DFT results

crystal & symmetry & functional & remark & enthalpy of mixing ΔH$_{mix}$ from the Pm$\bar{3}$m end members Ag$_{3}$In and Au$_{3}$In [meV per atom] \\
\hline
AgAu$_{2}$In & P4/mmm & SCAN & doubtful: it includes the strain energy of another functional's geometry & -67.59 \\